Within r²SCAN+rVV10, Hf₂ZrSnSe₂S₆ (Cm, #8) is found to have a highest zone-centre vibration of the computed cell of 322.7 cm⁻¹ and an energy of mixing from Hf2ZrSnSe8 and Hf2ZrSnS8 in the C2/m structure of 3.454 meV/atom. MgHg2S3 (Cc) (+1.2% uniaxial strain along [010]) was studied in MACE-MPA-0 (machine-learned potential) (remark: without LO-TO splitting), where its highest zone-center phonon equals 310 cm⁻¹. Within PET-OMat-S (machine-learned potential), Zn6S5Te (Cm) (remark: without LO-TO splitting) is found to have a highest zone-center phonon of 319 cm⁻¹. MnFe₂ZnN (P4/mmm, #123) (+2% isotropic strain within the (110) plane) was studied in rMS-RPBEl, where its density of states within about 0.2 eV of the Fermi level equals 0.502 states/eV per atom, its spin polarisation near the Fermi level equals -49.15 % and its largest spin moment on one atom equals 3.393 μB.